chalcopyrite CdSnAs2 (I-42d), (102) surface / r2SCAN+rVV10 / γ_surf 0.70 J/m2
Sc₄C₃ (No. 220) / r2SCAN, quasi-harmonic to first order / mean linear thermal expansion coefficient at room temperature from r2SCAN 8.9 ppm/°C / r²SCAN mean coefficient of linear thermal expansion (CLTE) between 300 and 1000 K 10.0 ppm/°C / r2SCAN-calculated mean Grüneisen constant at room temperature 1.26 / αV BT (300 K, r²SCAN) 3.07 MPa/K